Task: estimate the PBEsol+SOC result for O-site Cl (Cl(O)) in Mg3O4Zn [P-43m, #215] (substitution level 1/16).
Answer: calculated maximum gap around the Fermi energy 2.520 eV and calculated electronic gap between occupied and empty levels 0.000 eV

Task: estimate the HSE06 result for MgSc5CuNi5 [Cm].
Answer: density of states within about 0.4 eV of the Fermi energy 0.499 states/eV per atom and excess enthalpy over a mechanical mixture of Immm MgSc5Cu6 and Immm MgSc5Ni6 2.186 meV/atom

Q: What does N12-SX give for the Mg2Nb2O7 (010) surface [C2/m, #12] (13.1 Å thick layer)?
A: The calculated min. direct gap is 5.405 eV.

Q: What does r²SCAN give for Ir substituting for Co in TlCoF6 [R-3] (1 in 4)?
A: The net spin magnetisation per cell is 12 μB and the largest atomic spin magnetic moment is 3.072 μB.

Task: estimate the HSE06 result for the Cs2PdS2 (100) surface [Cmc21, #36] (3.7 Å thick layer).
Answer: calculated band gap E_g 1.69 eV

Q: What does LDA give for Sn-site Bi (Bi(Sn)) (site 1 of 2) in GeMgO6Sn2 [R3, #146] (substitution level 1/8)?
A: The net spin magnetisation per cell is 0.980 μB and the largest atomic spin magnetic moment is 0.124 μB.

Task: estimate the r2SCAN+rVV10 result for N4Sc3Ti [Cmmm, #65].
Answer: density of states within about 0.4 eV of the Fermi energy 0.189 states/eV per atom

Q: What does r²SCAN give for a neutral N vacancy (site 2 of 8) in ScGaAl6N8 [Pm] (32-atom cell)?
A: The net spin magnetisation per cell is 1 μB and the largest atomic spin magnetic moment is 0.125 μB.